Calculated properties

compound; functional; remark; result
TaGe2/ZnTe(001); r2SCAN meta-GGA; -; interface energy 1.35 J/m²
film of NiMnSb(110) on Cu3NbSe4(110); r2SCAN+rVV10; this method failed a lab check: work of separation; work of separation 1.06 J/m²
film of Au(111) on GdAlO3(110); r2SCAN+rVV10; this method failed a lab check: work of separation; work of separation 0.68 J/m²
PdSi/Si(001), with Zr segregated at the interface; r2SCAN with HSE06 band edges; this method failed its lab check; "electron barrier 0.39 eV; hole barrier 0.73 eV"
film of Mo(111) on YCuS2(001); r2SCAN+rVV10; -; "shortest distance across 2.31 Å; interface dipole -0.49 eV"
film of BaAu2O4(101) on MgAl2Se4(0001); r2SCAN+rVV10; -; "work of separation 0.61 J/m²; shortest distance across 1.78 Å; interface dipole -0.32 eV"
film of La2Si2O7(001) on Fe(100); r2SCAN+rVV10; "carriers leaked into the film; an idealized interface; this method failed its lab check"; "inverse interface capacitance with frozen ions 0.3 m²/F; added equivalent oxide thickness with frozen ions 0.1 Å"
ZrSiTe/monolayer SnS junction; r2SCAN+rVV10 with HSE06 band edges; this method failed a lab check: a barrier's change between two contacts, against spectra; "electron barrier 1.754 eV; hole barrier 0.384 eV"
MgS0.375Se0.625/Hg0.5625Cd0.1875Mg0.25S0.9375Se0.0625 on InP(001); HSE06 with spin–orbit coupling; -; "electron barrier from the first layer into the second -1.651 eV; hole barrier from the first layer into the second -0.597 eV; computed first layer's gap 3.686 eV; computed second layer's gap 1.438 eV"
KTaO3/YLu0.25In0.75O3 heterojunction, (001) orientation, at the in-plane lattice constant of YLu0.25In0.75O3; a dielectric-dependent hybrid with spin–orbit coupling; this method failed a lab check: barrier for electrons; electron barrier from the first layer into the second 1.559 eV
film of ScGe2(010) on Cr5B3(001); r2SCAN+rVV10; -; "work of separation 5.45 J/m²; shortest distance across 2.42 Å; contact potential 0.72 eV"
Ba/AlSb(001); r2SCAN meta-GGA; -; interface energy -2.53 J/m²
Pt(001) on C(111) (diamond structure); r2SCAN+rVV10; -; spacing 1.89 Å
film of hexagonal NbN(10-10) on PtTe2(0001); r2SCAN+rVV10; -; "work of separation 0.50 J/m²; shortest distance across 3.01 Å; contact potential 1.07 eV"
AlSb0.75As0.25/In0.625Ga0.375As0.6875Sb0.3125 heterojunction, (110) orientation, at the in-plane lattice constant of GaSb; HSE06 with spin–orbit coupling; -; "electron barrier from the first layer into the second -1.140 eV; hole barrier from the first layer into the second -0.198 eV; computed first layer's gap 1.462 eV; computed second layer's gap 0.125 eV"
film of BaAu2P4(001) on Ca4P2O(001); r2SCAN+rVV10; -; shortest distance across 2.21 Å